Simulation summary

When a (101)-oriented Zn2La3 surface in I4/mmm, #139 (3.7 Å film) is calculated with r²SCAN, the mean distance to the closest neighbouring atom is 3.094 Å, the geometric slab thickness excluding atomic radii is 2.746 Å and the smallest interatomic separation is 3.062 Å.